Calculated properties

Compound; Symmetry; System; Functional; Result
monoclinic Sn2Ti3Mn3O16; Cm; -; r2SCAN+U; "energy above the ground-state hull 116 meV atom⁻¹; mass per unit volume 4.83 g/cm³; formation energy per atom including spin-orbit coupling -2.304 eV atom⁻¹"
orthorhombic BiSr2NaS4; Imma; -; r2SCAN+rVV10; "electron effective mass me* along the a direction 0.19 m0; electron effective mass along the b axis 0.57 m0; electron effective mass along c 1.9 m0"
monoclinic ordered Zr0.5Ti0.5Br2; Cm; -; HSE06 hybrid DFT; theoretical electronic band gap 1.08 eV
La2Pt8Sn; Amm2; 119Sn Mössbauer spectrum; r2SCAN meta-GGA; "Sn IS vs. CaSnO3 or SnO2 1.52 mm/s; Sn quadrupole splitting 1.02 mm/s; Vzz at the Sn nucleus -11.8 ×10²¹ V/m²; asymmetry parameter of the electric field gradient at Sn 0.54"
monoclinic C3H8NNaO6S; P21/c; -; r2SCAN+rVV10; "2p orbital population per C atom (occupied states) 2.6; VBM-referenced center of mass of the occupied C 2p partial DOS -5.23 eV; 2p orbital population per O atom (occupied states) 4.9; VBM-referenced center of mass of the occupied O 2p partial DOS -2.83 eV; 2p orbital population per N atom (occupied states) 4.0; VBM-referenced center of mass of the occupied N 2p partial DOS -6.79 eV"
monoclinic C14H12CoN4O2; C2/c; -; r2SCAN+rVV10 shifted to the HSE06 gap; "direct-transition absorption onset at α = 1 × 10⁴ cm⁻¹ 4.26 eV; theoretical absorption onset relative to the band gap 0.26 eV; direct-transition absorption onset at α = 10 × 10⁴ cm⁻¹ 5.85 eV; 589 nm absorption coefficient due to k-conserving transitions 0.00 per μm; theoretical maximum power conversion efficiency of a 0.5 μm thick solar cell from direct absorption 0.0 %"
Ca3Mg3Ga8; Immm; -; r2SCAN meta-GGA; "Im ε_inter at ħω = 0.5 eV 51; Im ε_inter at ħω = 0.75 eV 26; Im ε_inter at ħω = 1 eV 20; Im ε_inter at ħω = 1.25 eV 21; Im ε_inter at ħω = 1.5 eV 39; Im ε_inter at ħω = 2 eV 29"
tetragonal Ga16Pt3Y4; P4/mmm; -; r2SCAN meta-GGA; "bare conduction-electron plasma energy Ep 3.42 eV; lowest principal unscreened plasma frequency 2.18 eV; lowest plasmon energy 14.33 eV; plasmonic quality factor −ε1/ε2 at 633 nm 0.05; solar absorptance at zero transmittance 39 %; T_vis of a 10 nm film 16 %"
triclinic BiCeSrBaO6; P-1; -; r2SCAN meta-GGA; "mean atoms-in-molecules (AIM) charge on Ba 1.58 e; mean atoms-in-molecules (AIM) charge on Sr 1.63 e; mean atoms-in-molecules (AIM) charge on Ce 2.30 e; mean atoms-in-molecules (AIM) charge on Bi 2.23 e; mean atoms-in-molecules (AIM) charge on O -1.29 e"
Rb2Pu2O5; P4/mmm; -; r2SCAN+U; "average atomic basin volume of rubidium from Bader analysis 24.4 Å^3; average atomic basin volume of plutonium from Bader analysis 19.5 Å^3; average atomic basin volume of oxygen from Bader analysis 16.4 Å^3"
tetragonal Zn2LaSr; P4/mmm; -; r2SCAN meta-GGA; atomic volume 27.7 Å³ per atom
monoclinic Hg2CaRb2Se4; C2/m; -; r2SCAN+rVV10; atomic volume 29.7 Å³ per atom
tetragonal Bi2InMg; P4/mmm; -; r2SCAN+rVV10; ρλ along the worst axis 14.0 ×10⁻¹⁶ Ω m²
tetragonal MgCa2Sr6; P42/mnm; -; r2SCAN meta-GGA; mass per unit volume 2.37 g/cm³
monoclinic C6H18I2N2; P21/c; -; r2SCAN+rVV10; "2p orbital population per C atom (occupied states) 3.0; VBM-referenced center of mass of the occupied C 2p partial DOS -4.82 eV; 1s orbital population per H atom (occupied states) 0.6; VBM-referenced center of mass of the occupied H 1s partial DOS -5.75 eV; 2p orbital population per N atom (occupied states) 3.9; VBM-referenced center of mass of the occupied N 2p partial DOS -8.14 eV"
tetragonal CrFeSr2AsO3; P4/nmm; -; r2SCAN meta-GGA; "mn* parallel to the (001) plane 1.3 m0; electron effective mass along c 14 m0"